Simulation summary

At the r²SCAN+rVV10 level, the Sc2Mn2Ga2C(1 0 0) surface (C2/m, No. 12) (4.3 Å film) (remark: doubtful: it includes the strain energy of another functional's geometry) shows a surface formation energy of 1.67 J m-2.

At the DD-r²SCANH level, Fr2NiCl6 (Fm-3m) shows a theoretical maximum gap around the Fermi energy of 3.393 eV and a theoretical gap between the highest occupied and lowest unoccupied levels of 3.393 eV.

At the PBEsol level, the Zn(Se)^{0} defect (next to 1 Cd and 3 Mg) in ordered Mg0.4Cd0.2Zn0.4Se (P1, No. 1) (30-atom cell) (remark: doubtful: the moment doesn't fit the electron count, so bands are partly filled on this k-mesh) shows a net magnetic moment of the simulation cell (spin only) of 1.875 μ_B and a largest single-site spin moment (m_max) of 0.244 μ_B.

At the r2SCAN level, PuMn2Si2 (I4/mmm, No. 139) shows a near-Fermi-level density of states (DOS, window half-width ≈ 0.2 eV) of 0.952 states/eV per atom, a spin polarization around the Fermi energy of 29.31 % and a largest single-site spin moment (m_max) of 4.682 μ_B.

According to LDA, the Se(Sn)^{0} defect in a sheet of Sn2TeSe6 (27-atom cell) has an ionisation energy of 5.73 eV.

At the r²SCAN+D3(BJ) level, ordered HfS0.4Se1.2Te0.4 (P3m1, No. 156) shows a lattice parameter a of 3.764 angstrom and a lattice constant c of 31.39 angstrom.

According to PBEsol, Y2Ir4RhB4 (Fmmm, No. 69) has a K_0 of 223 GPa.

At the r2SCAN level, the O(i)^{0} defect in Ge2Si5C (Amm2, No. 38) (32-atom cell) shows a near-Fermi-level density of states (DOS, window half-width ≈ 0.4 eV) of 0.061 states/eV per atom.